Calculated properties

compound & symmetry & case & theory & remark & result \\
\hline
the gas-phase ion-pair formation e⁻ + Sn(OH)(Me-amd) → Sn(Me-amd)⁺ + OH⁻ + e⁻ & - & Me-amd: N,N'-dimethylacetamidinato & CCSD(T)//ωB97X-D3(BJ) & not checked against measurements & thermochemical threshold energy at 0 K 7.84 eV \\
low-cristobalite SiO$_2$(101) (single-silanol coverage: 4.9 nm⁻²) & - & band of the bend of NH bonded to Mo and N (the lower in wavenumber of 2 such; one mode per cell) at the reacting site after the step O-MoCl4* + N2H4 → O-MoCl3(NHNH2)* + HCl (earlier: MoCl5 binds at O-H and loses Cl as HCl), lateral cell size 1.6 nm² & PBEsol & such values missed their lab check in r2SCAN+rVV10; the product may have lower forms & harmonic wavenumber 721 cm-1 \\
F diffusion along the Si-terminated 3C-SiC(111)/Cu(111) coincidence interface & - & periodic interface cell with 13:9 surface cells, 13.9° between the lattices, SiC strain -1.4% × -1.4% & PBEsol & the same calculation in r2SCAN missed its lab check; an idealized interface & energy of the substitutional F above the most stable state of F there 0.00 eV; energy of the pair of substitutional F and a vacancy on Cu sites above the most stable state of F there 0.53 eV; energy of the interstitial F above the most stable state of F there 1.06 eV \\
bilayer of PtSSe (Se-Pt-S from the bottom) on GaS in AbbA AbC stacking & - & registry given bottom first, anions in caps, strained to a shared lattice constant a & optB86b-vdW & not checked against measurements; sensitive to the choice of valence shells & energy relative to AbbA BcA stacking 67.79 meV per unit cell; interlayer spacing between the facing atomic planes 3.775 Å \\
C diffusion along the coincidence interface of Cu(111) with N-terminated wurtzite AlN(000-1) & - & matched at 13:9 surface cells, rotated by 13.9°, AlN strained by -2.2% and -2.2% & RPBE & the same calculation in r2SCAN missed its lab check; an idealized interface; the cell's two interfaces act on each other across the thin layer & migration barrier of the interstitial C (along [-101]) 0.56 eV; migration barrier of the interstitial C (along [1-21]) 0.56 eV \\
Ge(111) surface with each topmost Ge atom bonded to one F atom & - & etch step (*Ge)3GeF + H(g) → (*Ge)2GeHF + *Ge• (H• breaking the Ge-Ge back bond), periodic slab with a lateral area of 1.25 nm² & HSE06-D3(BJ)//r²SCAN+rVV10 & a structure isn't fully relaxed; its k-points omit Γ, so the gap may be too wide & calculated gap of the thin slab with its surface states (before the step) 1.72 eV; highest occupied level of the slab (before the step, relative to vacuum) -7.72 eV; lowest unoccupied level of the slab (before the step, relative to vacuum) -6.00 eV \\
ferroelectric orthorhombic (Pca2_1) HfO$_2$ with 3.12% uncompensated oxygen vacancies (per O site) & - & clamping: polar-phase (001) plane at +2% biaxial strain, orientation: lowest in energy for this phase, cell: Hf$_{32}$O$_{62}$ & r²SCAN & not checked against measurements & shortest edge of the pseudocubic cell 4.967 Å; middle edge of the pseudocubic cell 5.128 Å; longest edge of the pseudocubic cell 5.350 Å \\
wurtzite AlN & P63mc & Ca on Al's site next to Ga on Al's site, charge 0, spin 1/2, about C1 symmetry, nucleus: Al with 4 N at 1.86 to 1.90 Å, 1.9 Å from the atom with the most spin & HSE06 & the isotropic part lacks core polarization & principal ²⁷Al hyperfine value (smallest in size) -25.8 MHz; principal ²⁷Al hyperfine value (middle in size) -27.9 MHz; principal ²⁷Al hyperfine value (largest in size) -28.8 MHz \\
CuCl(110) surface & - & reaction Cu* + pyridine(g) → Cu(py)* (py = pyridine) at a top Cu atom (originally bonded to 3 Cl), lateral cell area of 1.60 nm² & rev-vdW-DF2//r²SCAN+rVV10 & not checked against measurements; the whole slab distorted, so it may not be the real surface & reaction energy of the ligand's uptake -1.01 eV \\
Nb$_2$N & P$\bar{3}$1m, trigonal & Bi substitutional on Nb (Bi$_{Nb}$) & r²SCAN & not checked against measurements & solution energy (against bulk Bi and bulk Nb) 4.90 eV \\
Si$_2$H$_6$* → SiH$_3$SiH$_2$* + H* on a RuSi(110) slab (CsCl type, Ru/Si-terminated) with a preadsorbed Si coverage of 14.4 nm⁻² & - & simulation cell of 0.97 nm² in the surface plane & harmonic transition-state theory on rev-vdW-DF2 & this method missed its lab check on clean surfaces' barriers & log10 of the forward rate constant in s⁻¹ (200 °C) 5.3; log10 of the forward rate constant in s⁻¹ (300 °C) 6.5; log10 of the forward rate constant in s⁻¹ (400 °C) 7.3; log10 of the reaction probability per collision from the gas (300 °C) -5.7 \\
a-InGaZnO (In:Ga:Zn = 1:4:1) & - & O atom (bonded to 1 Ga and 2 Zn at 1.90 to 1.98 Å), melt-quench model no. 3, without defects & r²SCAN with semicore states & such values missed their lab check; a learned potential made the glass & quadrupole coupling C_Q of ¹⁷O 3.68 MHz \\
transition state of the gas-phase reaction Ru(C2H5)Cp(CO)2 + C6H5OH → Ru(OC6H5)Cp(CO)2 + C2H6 & - & singlet path, step 2 of 2; second reactant: a molecular model of a phenolic hydroxyl; surface modeled: an oxidised carbon mask, or a resist & ωB97X-D3(BJ) & - & Ru-C distance (bond that the reaction breaks) 3.51 Å; Ru-C Mayer bond order (bond that the reaction breaks) 0.04; H-O distance (bond that the reaction breaks) 2.73 Å; H-O Mayer bond order (bond that the reaction breaks) 0.00; Ru-O distance (bond that the reaction forms) 2.54 Å; Ru-O Mayer bond order (bond that the reaction forms) 0.04 \\
I2 adsorbate on RhSi(011) in the MnP structure type (axis setting b < a < c), Si-terminated and precovered with 17.7 F atoms per nm² & - & simulation cell of 1.58 nm² in the surface plane & rev-vdW-DF2 & the surface itself rearranges; an adsorbed state may be short-lived; only a state on top of the layer, and a chemisorbed one may have been missed; the layer has a lower arrangement that the search missed; may include a further rebuilding of the surface & I-I bond length within the adsorbate 2.67 Å \\
gas-phase protolysis Nb((CH3)3CN)(N(CH3)2)3 + CH3CH(CH3)OH → Nb(CH3CH(CH3)O)((CH3)3CN)(N(CH3)2)2 + HN(CH3)2 & - & - & PW6B95-D3(BJ)//ωB97X-D3(BJ) & the same calculation in ωB97M-V missed its lab check on activation energies & activation enthalpy at 298 K (from separated reactants, singlet path) -20.6 kJ/mol \\
free-standing (111) slab of nonpolar orthorhombic (Pbcn) Hf$_{0.5}$Zr$_{0.5}$O$_2$ with 8 cation layers & - & clean slab, Hf and Zr on alternating planes, indexed to a 4.9 × 5.7 × 5.2 Å bulk cell & one-shot HSE06 on r²SCAN+rVV10 orbitals and geometries & this method missed its lab check; it may have no barrier to the lower form; only metastable; the k-mesh can miss a band edge & ionisation energy (from the bulk band edge, face with the higher vacuum level) 8.62 eV; ionisation energy (from the bulk band edge, face with the lower vacuum level) 8.37 eV \\